We ran DFT (r2SCAN) on the recoil ejection of O from the surface of bare p(2×2) buckled-dimer (100) surface of germanium modified by adding 3.1 oxygen atoms per square nanometer (O recoil perpendicular to and away from the surface, site 0.13 Å below the outermost atom, 2 O–Ge surface bonds, cell area 1.28 nm², 0 K) and found that its pre-kick mean O-Ge bond length to the surface is 1.81 Å and its q(O) of the kicked atom (Bader partitioning, before recoil) is -1.22 e.